Simulation summary

r2SCAN + spin-orbit coupling run on C₂₀H₁₂Cl₂N₂Pd [P-1] finished: energy separation of the spin-split valence bands = 0.00 meV, valence-band linear Rashba/Dresselhaus spin-splitting coefficient = 0.00 eV Å, spin splitting of the conduction band = 0.00 meV, conduction-band spin-splitting coefficient α = 0.00 eV Å
r²SCAN run on SrCd₂ [Imma] finished: average QTAIM atomic volume of Sr = 22.0 Å3, average QTAIM atomic volume of Cd = 32.5 Å3
r²SCAN run on Pu₂Pt₂In [P4/mbm] finished: largest sphere-integrated spin magnetic moment = 4.80 μ_B, min E(other magnetic orders) − min E(altermagnetic orders) = -54 meV per magnetic atom
r2SCAN+rVV10 run on LiAgCu₂Br₄ [I-42m] finished: V_zz at the Cu nucleus = 0.79 ×10²¹ V/m², EFG asymmetry parameter η at the Cu site = 0.00, Cu quadrupolar coupling magnitude = 4.22 MHz, highest-frequency Cu NQR line = 2.11 MHz, V_zz at the Br nucleus = -9.08 ×10²¹ V/m², EFG asymmetry parameter η at the Br site = 0.58
r2SCAN+U run on Ba₂NiPtO₆ [Fm-3m] finished: volume-normalized absorption cross section of a small nanosphere in water (400–700 nm) = 9.9 μm²/μm³, volume-normalized absorption cross section of a small nanosphere in water (700–1350 nm) = 11 μm²/μm³
r2SCAN+U run on vanadium trioxide [P-1] finished: effective mass of holes at 8° to the b-axis = 12 m0
r2SCAN+rVV10 run on KHgTlTe [F-43m] finished: number of 6p electrons per thallium atom in filled states = 1.4, number of 5s electrons per tellurium atom in filled states = 1.8, VBM-referenced center of mass of the occupied Te 5s partial DOS = -9.87 eV, number of 5p electrons per tellurium atom in filled states = 4.7, VBM-referenced center of mass of the occupied Te 5p partial DOS = -1.14 eV
r2SCAN shifted to the HSE06 gap run on Rb2Mo3O10 [C2/c] finished: zero-frequency electronic refractive index = 1.90, ε_∞ = 3.61, real part of the complex refractive index at 589 nm = 1.95, optical anisotropy Δn in the long-wavelength limit = 0.051, double refraction for 589 nm light = 0.054, Abbe number = 26
r2SCAN+rVV10 run on Cs₃UNp₂S₆ [C2/m] finished: U 6d projected DOS at the Fermi level (states/eV per U atom) = 0.053, U 5f projected DOS at the Fermi level (states/eV per U atom) = 0.89, Np 6d projected DOS at the Fermi level (states/eV per Np atom) = 0.078, Np 5f projected DOS at the Fermi level (states/eV per Np atom) = 0.084, S 3p projected DOS at the Fermi level (states/eV per S atom) = 0.024
r²SCAN run on Ca₈AgAu₂ [Cm] finished: V/N = 33 Å^3/atom
r²SCAN run on Mg3Zn2Ga [P4/mmm] finished: V_zz at the Zn nucleus = 0.59 ×10²¹ V/m², EFG asymmetry parameter η at the Zn site = 0.00, Zn quadrupolar coupling magnitude = 1.74 MHz, highest-frequency Zn NQR line = 0.521 MHz, V_zz at the Ga nucleus = -1.49 ×10²¹ V/m², EFG asymmetry parameter η at the Ga site = 0.00
r²SCAN run on Pd3CuAg2 [Cmmm] finished: average QTAIM atomic volume of Pd = 16.2 Å3, average QTAIM atomic volume of Cu = 11.5 Å3, average QTAIM atomic volume of Ag = 15.4 Å3